[RPBE ΔSCF on r²SCAN+rVV10 geometries] bare Ir(111) surface, surface Ir atom (bonded to 9 Ir, and to Cl of the adsorbate; 0.1 Å above the adsorbate-free surface's top heavy atom; one of 2 alike) beside intact adsorbed GaCl3, coverage 0.98 per nm² (remark: its lab check passed, but had no case like this; at best metastable, as a reacted form is lower): core-level Ir 4f7/2 binding energy (from the Fermi level, calibrated to one measured line) = 60.60 eV, core-level Ir 4f7/2 binding-energy shift (relative to the substrate's own line) = -0.21 eV